Compound; Symmetry; Case; Method; Remark; Result
aqueous conversion of [ZrCl(OH)2(H2O)3]⁺ (distorted octahedral, singlet) to [ZrCl(OH)2(H2O)4]⁺ (capped octahedral, singlet); -; reaction balanced with liquid water; ωB97M-V/SMD//B3LYP-D4 with no outer waters; not checked against measurements; standard-state Gibbs free energy change (25 °C) 21.4 kJ/mol
bare NiAl(110); -; "Cl atom (in Cl2Ga; bonded to Ga) of reacted GaCl3 (split into Cl2Ga (on Al and Ni) and Cl (on Al and Ni)), coverage 1.08 per nm²"; PBEsol ΔSCF on r²SCAN+rVV10 geometries; "its lab check passed, but had no case like this; other products may be lower"; EB(Cl 2p3/2) (EF = 0, calibrated to one experimental line) 198.54 eV
Fe_2 cluster on the clean Ti-terminated TiN(111) surface; -; lowest in energy among the flat-lying isomers; GGA-PBEsol; the slab's magnetism may be an artefact; "closest Fe···Fe contact within the cluster 2.22 angstrom; shortest interatomic distance to Ti in the surface 2.34 angstrom; overall charge state of the cluster from Bader charge analysis -1.22 e; Hirshfeld net spin population N↑ − N↓ of the cluster 4.3 μ_B; E_adh, frozen free-cluster reference (positive = bound) 7.17 eV"
cobalt disilicide (CoSi₂); No. 225; unsupported 3.07-nm-thick nanosheet with (111) faces, made, 30 atomic layers thick, Si surface and Co subsurface layers on each side, 0.77 Å apart before relaxation; r²SCAN; -; electronic density of states at the Fermi energy, N(EF) 0.405 states/(eV atom)
methylated amorphous SiO₂ as a model for SiOCH, with 2.8 Si–CH₃ nm⁻² and 1.4 OH nm⁻²; -; "reaction O-H* + Ru(EtCp)2 → O-Ru(EtCp)* + EtCpH (Ru(EtCp)2 = bis(ethylcyclopentadienyl)ruthenium) at a full inhibitor layer of (dimethylamino)trimethylsilane (bound by SiMe3(NMe2) + H* → SiC3H9* + C2H7N; 0.7 per nm²), slab cell with a surface area of 1.45 nm²"; HSE06-D3(BJ)//r²SCAN+rVV10; "not checked against measurements; one patch of a glass that a learned potential made; the slab may have a lower form"; "energy of the transition state with respect to the separated reactants 1.90 eV; activation energy from the adsorbed state 2.73 eV; ΔE‡ shift of the TS level by the inhibitor (inhibited − uninhibited, best site on each) 0.66 eV; energy of the adsorbed products relative to the separated reactants 1.20 eV; ΔE_rxn (separated reactants → separated products) 2.47 eV"
carbon (C); No. 227; Cr in an interstitial position (Crᵢ), using elemental reference phases for the atomic chemical potentials; rev-vdW-DF2 with HSE06 band edges; "a lower state may be missing; not checked against measurements"; "defect formation energy at mid-gap 14.78 eV; preferred defect charge q with the electron chemical potential at mid-gap 0.00 e"
the reaction CH3CH* → CH2CH* + H* on Al-terminated γ-TiAl(110); -; -; optB88-vdW//rev-vdW-DF2; not checked against measurements; reaction energy E_rxn, non-interacting separate adsorbates 0.05 eV
a-In-Zn-O (cation ratio In:Zn = 1:5); -; O atom (bonded to 4 Zn at 1.92 to 2.10 Å), melt-quench model no. 2, without defects; LAK on r²SCAN geometries; "such values missed their lab check; a learned potential made the glass"; ¹⁷O quadrupole coupling constant (C_Q) 0.94 MHz
Y + Te system (two neutral atoms in free space); -; lowest electronic state obtained, classical binary collision, repulsive part of the potential only, yttrium on tellurium at rest, incident energy in the lab frame; scalar-relativistic r²SCAN; not checked against measurements; "nuclear stopping cross section per target atom at a projectile energy of 170 eV 466 eV Å²; nuclear stopping cross section per target atom at a projectile energy of 509 eV 856 eV Å²; nuclear stopping cross section per target atom at a projectile energy of 1697 eV 1550 eV Å²; nuclear stopping cross section per target atom at a projectile energy of 5090 eV 2470 eV Å²"
H adsorbed on clean Ni(110), coverage 11.8 nm⁻²; -; reaction H(g) → H(surface), A = 0.68 nm² per surface cell; rev-vdW-DF2//r²SCAN+rVV10; "r2SCAN+rVV10 missed its lab check; its electronic state is in doubt"; integral reaction energy at this coverage, averaged from zero coverage -2.86 eV
zinc-blende Si₀.₅Ge₀.₅; -; B–P defect pair (BGe–PSi), alloy with ordered site occupancies, energetically preferred defect structure taken separately for each charge; DD-r²SCAN; not checked against measurements; "V_rel (q = 0) -23.1 Å^3; dE_f/dε for biaxial strain in the (001) plane, tension positive, q = 0 163 meV/%; dE_f/dε (uniaxial stress ∥ [110], tensile ε > 0, q = 0) 78 meV/%"
rhodium (Rh); No. 225; unsupported 3.08-nm-thick nanosheet with (111) faces, made, d = 14 ML, current parallel to [12̄1], T = 300 K; RPBE on rescaled r²SCAN geometries; "not checked against measurements; functionals differ widely on its moments"; "conductance per unit width in the ballistic limit 70.2 G₀/nm; ballistic electrical conductance divided by cross-section area 1.75 ×10¹⁵ S/m²; conductance per unit cross section relative to bulk in the ballistic limit 0.775; conductivity relative to bulk at the same constant relaxation time 0.650"